double perovskite ReSr2LiO6 (#225) was studied in r2SCAN, where its E_form equals -2.57 eV atom⁻¹.

Within r²SCAN + SOC, rhombohedral NiMgF6 (#166) is found to have a r²SCAN bandgap including SOC of 2.35 eV.

rhombohedral UOBr (#166) was studied in r²SCAN+rVV10, where its ⟨q_Bader⟩(U) equals 2.07 e, its ⟨q_Bader⟩(O) equals -1.39 e and its ⟨q_Bader⟩(Br) equals -0.68 e.

Within HSE06, 2H-chromium disulfide (#194) is found to have a theoretical band gap of 1.01 eV.

Within r2SCAN, tetragonal Ag4PdY5 (#123) is found to have a modulus of rigidity of 29.8 GPa, a Young's modulus E of 79.2 GPa, a Poisson's ratio (μ) of 0.33, a calculated density of 6.99 g cm⁻³, a bulk modulus B of 76.5 GPa and a universal anisotropy index (5G_V/G_R + K_V/K_R − 6) of 0.05.

Within r2SCAN, orthorhombic NiBaSi2 (#59) is found to have an absolute value of the nuclear quadrupole coupling constant of nickel of 3.90 MHz, a highest nuclear quadrupole resonance frequency of nickel of 1.95 MHz, a silicon electric field gradient (V_zz) of 0.85 ×10²¹ V/m² and an electric field gradient asymmetry η at the silicon nucleus of 0.05.

KTaCl2F4 (P42/mcm) was studied in r2SCAN, where its E(VB) − E(VB−1) equals 0.00 eV.

Within r2SCAN, orthorhombic ZnMg2La (#63) is found to have a La 5d orbital occupancy per atom of 2.9, an occupied La 5d band center relative to the Fermi level of -1.46 eV, a La 4f orbital occupancy per atom of 0.1, an occupied La 4f band center relative to the Fermi level of -0.92 eV, a Zn 3d orbital occupancy per atom of 10 and an occupied Zn 3d band center relative to the Fermi level of -7.30 eV.

orthorhombic Au2PtSr6 (#58) was studied in r2SCAN, where its ⟨q_Bader⟩(Sr) equals 1.10 e, its ⟨q_Bader⟩(Pt) equals -2.38 e and its ⟨q_Bader⟩(Au) equals -2.10 e.

orthorhombic GaPtTm (#62) was studied in r2SCAN, where its optical reflectivity R at 450 nm equals 40 %, its optical reflectivity R at 550 nm equals 46 %, its optical reflectivity R at 633 nm equals 49 % and its optical reflectivity R at 650 nm equals 50 %.

Within r²SCAN+rVV10, trigonal PtNaRbCl6 (#149) is found to have an E(VB) − E(VB−1) of 0.00 eV.

monoclinic VK2I4Br2 (#12) was studied in r²SCAN+U+rVV10, where its magnetization equals 0.037 T.

Within r²SCAN+rVV10, rhombohedral ScY3Sr3Te8 (#166) is found to have a reflectance dip wavelength of 390 nm and a R_min at the reflectivity dip of 24 %.

monoclinic KZnBr3·2H2O (#14) was studied in r2SCAN, where its theoretical lowest direct bandgap equals 4.43 eV.

Pd8Cu3 (C2/m) was studied in r2SCAN, where its modulus of rigidity equals 50.2 GPa, its Young's modulus E equals 138 GPa, its Poisson's ratio (μ) equals 0.37, its calculated density equals 11.2 g cm⁻³, its bulk modulus B equals 178 GPa and its universal anisotropy index (5G_V/G_R + K_V/K_R − 6) equals 1.8.

Within r2SCAN, orthorhombic PdNb14Ta (#65) is found to have an absolute value of the nuclear quadrupole coupling constant of palladium of 50.8 MHz and a highest nuclear quadrupole resonance frequency of palladium of 15.0 MHz.